Simulation summary

1. α-quartz SiO2(0001) with 9.7 geminal silanols per nm², etch step (*O)2Si(OH)2 + H2O(g) → (*O)Si(OH)3 + *OH (H2O breaking the Si-O back bond), 1.44 nm² cell: transition-state theory on rev-vdW-DF2//r²SCAN+rVV10 (remark: r2SCAN+rVV10 missed its lab check on barriers) log10 of the reaction rate per free site (s⁻¹) from the gas at 1 Torr and 25 °C -21.8, log10 of the reaction rate per free site (s⁻¹) from the gas at 1 Torr and 250 °C -11.6, log10 of the reaction rate per free site (s⁻¹) from the gas at 1 Torr and 600 °C -6.1, log10 of the rate constant (s⁻¹) from the adsorbed state at 25 °C -19.0, log10 of the rate constant (s⁻¹) from the adsorbed state at 250 °C -5.6, log10 of the rate constant (s⁻¹) from the adsorbed state at 600 °C 1.5
2. clean Si(111)-2×2 with adatoms, reaction SiHCl3(g) → SiCl3* + H* (dissociative adsorption; SiCl3 goes to the Si rest atom and H to the Si adatom) at an adatom and the nearest rest atom (bare Si and bare Si), 1.54 nm² cell: transition-state theory on RPBE//r²SCAN+rVV10 (remark: r2SCAN+rVV10 missed its lab check on barriers; a barrierless path may exist) log10 of the reaction rate per free site (s⁻¹) from the gas phase at 1 Torr and 400 °C -4.9, log10 of the reaction rate per free site (s⁻¹) from the gas phase at 1 Torr and 600 °C -3.4, log10 of the reaction rate per free site (s⁻¹) from the gas phase at 1 Torr and 800 °C -2.5, log10 of the reaction rate per free site (s⁻¹) from the gas phase at 1 Torr and 1000 °C -1.8